Task: estimate the r2SCAN result for a ZrIr3/GaAs(001) Schottky contact.
Answer: specific interface energy γ_i 0.34 J/m2

Q: What does r2SCAN give for Zr5Ge3 on AlSb(110)?
A: The specific interface energy γ_i is 1.00 J/m2.

Task: estimate the r2SCAN result for MoRh3 on 3C-SiC(110).
Answer: specific interface energy γ_i 1.87 J/m2

Q: What does r2SCAN give for RhSb on β-Ga2O3(001)?
A: The specific interface energy γ_i is 1.48 J/m2.

Task: estimate the r2SCAN result for an AuGa/CdSe(000-1) Schottky contact.
Answer: specific interface energy γ_i 0.38 J/m2

Q: What does r2SCAN give for a Zr2Ga/ZnO(10-10) Schottky contact?
A: The specific interface energy γ_i is -3.11 J/m2.

Q: What does r2SCAN give for a TiSi/AlGaAs2(001) Schottky contact?
A: The specific interface energy γ_i is 0.81 J/m2.

Q: What does r2SCAN give for a VIr/InP(110) Schottky contact?
A: The specific interface energy γ_i is 0.98 J/m2.

Task: estimate the r2SCAN result for a NiGa/InGaP2(110) Schottky contact.
Answer: specific interface energy γ_i 0.83 J/m2

Task: estimate the r2SCAN result for a CuAl/Si(001) Schottky contact.
Answer: specific interface energy γ_i 1.18 J/m2

Task: estimate the r2SCAN result for a ZrB12/GaN(0001) Schottky contact.
Answer: specific interface energy γ_i 0.51 J/m2

Q: What does r2SCAN give for a ZrRh3/AlN(000-1) Schottky contact?
A: The specific interface energy γ_i is 1.94 J/m2.

Task: estimate the r2SCAN result for a Pd5In3/Ge(001) Schottky contact.
Answer: specific interface energy γ_i 0.62 J/m2

Q: What does r2SCAN give for a Hf3Si2/O-terminated diamond(001) Schottky contact?
A: The specific interface energy γ_i is -5.30 J/m2.

Q: What does r2SCAN give for PtSi on c-BN(001)?
A: The specific interface energy γ_i is 3.63 J/m2.

Task: estimate the r2SCAN result for a Be5Au/diamond(110) Schottky contact.
Answer: specific interface energy γ_i 3.59 J/m2

Task: estimate the r2SCAN result for an YAs/ZnO(0001) Schottky contact.
Answer: specific interface energy γ_i -1.42 J/m2

Q: What does r2SCAN give for a V2C/AlGaN2(000-1) Schottky contact?
A: The specific interface energy γ_i is 1.33 J/m2.

Task: estimate the r2SCAN result for a TiSi2/3C-SiC(001) Schottky contact.
Answer: specific interface energy γ_i 2.31 J/m2

Task: estimate the r2SCAN result for a NiAs2/6H-SiC(0001) Schottky contact.
Answer: specific interface energy γ_i 1.94 J/m2

Q: What does r2SCAN give for a Hf5Sn3/6H-SiC(000-1) Schottky contact?
A: The specific interface energy γ_i is 1.50 J/m2.

Q: What does r2SCAN give for a Hf3Ge2/AlP(001) Schottky contact?
A: The specific interface energy γ_i is 0.60 J/m2.

Q: What does r2SCAN give for a LaIr2/GaN(10-10) Schottky contact?
A: The specific interface energy γ_i is 1.13 J/m2.

Task: estimate the r2SCAN result for NbS on AlN(000-1).
Answer: specific interface energy γ_i 1.24 J/m2

Task: estimate the r2SCAN result for a Dy/InAs(110) Schottky contact.
Answer: specific interface energy γ_i -3.77 J/m2

Q: What does r2SCAN give for ScGa2 on Si(110)?
A: The specific interface energy γ_i is 0.73 J/m2.

Task: estimate the r2SCAN result for a NiSi/InP(110) Schottky contact.
Answer: specific interface energy γ_i 0.96 J/m2

Q: What does r2SCAN give for a CuAl/ZnO(0001) Schottky contact?
A: The specific interface energy γ_i is -2.57 J/m2.

Q: What does r2SCAN give for MoIr3 on 6H-SiC(000-1)?
A: The specific interface energy γ_i is 0.89 J/m2.

Q: What does r2SCAN give for a La5Si3/Si(001) Schottky contact?
A: The specific interface energy γ_i is 0.14 J/m2.

Q: What does r2SCAN give for a LaPd5/ZnS(001) Schottky contact?
A: The specific interface energy γ_i is -0.54 J/m2.

Task: estimate the r2SCAN result for an IrSi/CdSe(000-1) Schottky contact.
Answer: specific interface energy γ_i 1.58 J/m2